Zn35MnO36 (space group P3m1, trigonal) was studied in DFT (r2SCAN), where its energy separation between the highest and second-highest valence bands at the VBM k-point equals 0.00 eV, its minimum VB1–VB2 splitting over states near the VBM equals 0.00 eV and its splitting between the spin-up and spin-down valence band maxima equals 0.94 eV.

Within RPBE, Sr4Ta2O9 (space group P-3c1, trigonal) (compare: structure) is found to have a V_0 (RPBE) of 16.18 Å³/atom and a ΔE_f (RPBE) of -2.815 eV atom⁻¹.

Within DFT (r2SCAN), Y16CoW7O48 (space group P1) is found to have a ΔE_f of -3.19 eV atom⁻¹.

A (210) slab of MnP-type MoAs was studied in DFT (r2SCAN), where its γ_surf equals 1.40 J m-2.

Within DFT (r2SCAN), a (101) slab of ZnRuO4 (space group P2/c, monoclinic) is found to have a γ_surf of 0.67 J m-2.

Within DFT (r2SCAN), VFeCoGa (space group F-43m) is found to have a magnetic moment of 0.00 μB per atom.

Sc2VO5 (space group P1) was studied in r2SCAN+U, where its ΔE_f equals -3.40 eV atom⁻¹.

Cu3Ge (space group P6_3/mmc, hexagonal) was studied in DFT (PBEsol), where its ΔE_f equals -0.03 eV atom⁻¹.